DFT results

In3N2P (P3m1, trigonal) by LDA -> mean density of states in a window of roughly ±0.4 eV centred on EF 0.083 states/eV per atom
YPtAg2 (I4/mmm), neutral Pt-on-Y antisite, 36-atom cell by MS1 -> mean density of states in a window of roughly ±0.4 eV centred on EF 0.384 states/eV per atom
Hf4Se7Te (P3m1), I substituting for Se (site 4 of 7), 1 in 21 by r²SCAN+rVV10 -> mean density of states in a window of roughly ±0.4 eV centred on EF 0.232 states/eV per atom
K2NiF4-type Sr2RuO4, P_O center (next to 1 Ru), 1/20 substitution by r2SCAN -> mean density of states in a window of roughly ±0.4 eV centred on EF 0.577 states/eV per atom
Nb3Cu (P4/nmm, tetragonal) by vdW-DF2 -> mean density of states in a window of roughly ±0.4 eV centred on EF 0.891 states/eV per atom
NbS (P-3m1), Sn substituting for Nb, 1 in 18 by r2SCAN -> mean density of states in a window of roughly ±0.4 eV centred on EF 0.557 states/eV per atom
Sc8CN3 (R-3m) by mBEEF -> mean density of states in a window of roughly ±0.4 eV centred on EF 0.583 states/eV per atom
YTiPt6 (P4/mmm, tetragonal), V_Pt[0] center (next to 8 Pt, 2 Ti and 2 Y), periodic cell with 32 atoms by r2SCAN -> mean density of states in a window of roughly ±0.4 eV centred on EF 0.465 states/eV per atom
HfZrTi3N5 (I4mm, tetragonal) by HSE06 -> mean density of states in a window of roughly ±0.4 eV centred on EF 0.324 states/eV per atom
B2 CoAl, B_Al center, 12.5% B doping by rSCAN (remark: doubtful: the k-mesh, or the interpolation on it, may be too coarse) -> mean density of states in a window of roughly ±0.4 eV centred on EF 0.462 states/eV per atom
TaMoSe2Te2 (P3m1, trigonal), Br_Te center (site 1 of 4), 1/12 substitution by HSE06 -> mean density of states in a window of roughly ±0.4 eV centred on EF 0.297 states/eV per atom, spin polarization near the Fermi level -10.74 %
MoPtNi2 (Pnma, orthorhombic) by r2SCAN -> mean density of states in a window of roughly ±0.4 eV centred on EF 0.745 states/eV per atom